Calculations on the Tl$_4$SeI$_2$ (021) surface in Pbam, no. 55 with r2SCAN+rVV10 yield an E$_{surf}$ of 0.25 J/m^2.
With DFT-r2SCAN, we obtain for the CaPt$_4$Si$_2$ (221) surface in P4$_2$/mnm, no. 136 an E$_{surf}$ of 1.39 J/m^2.
Calculations on the Fe$_5$Ga$_3$Ge$_2$ (011) surface in Cmcm, no. 63 with DFT-r2SCAN yield an E$_{surf}$ of 1.48 J/m^2.
With DFT-r2SCAN, we obtain for a (001)-oriented surface of Hf4TcZn3 in P4/mmm an E$_{surf}$ of 1.74 J/m^2.
With DFT-r2SCAN, we obtain for the CaBeSbH (11$\bar{2}$2) surface in P3m1, no. 156 an E$_{surf}$ of 0.80 J/m^2.
With DFT-r2SCAN, we obtain for the Mn$_2$Ga$_3$ (10$\bar{1}$2) surface in P$\bar{3}$m1, no. 164 an E$_{surf}$ of 1.25 J/m^2.
Calculations on the Cs$_2$CoF$_5$ (101) surface in P4/mmm, no. 123 with DFT-r2SCAN yield an E$_{surf}$ of 0.29 J/m^2.
Calculations on the BaMn$_2$Ge$_2$ (104) surface in I4/mmm, no. 139 with DFT-r2SCAN yield an E$_{surf}$ of 0.86 J/m^2.